Computed values

In2Al2PSb3 (Cm) by HSE06 hybrid DFT → volume per atom 29.6 Å³ per atom
In2BiSb (P-4m2) by GAM → volume per atom 41.1 Å³ per atom
BaMg2AgSi (I4mm) by PET-OMat-S (machine-learned potential) → volume per atom 25.6 Å³ per atom
K4ZnSb2 (R-3m) by PET-OMat-S+D3(BJ) (machine-learned potential) → volume per atom 41.1 Å³ per atom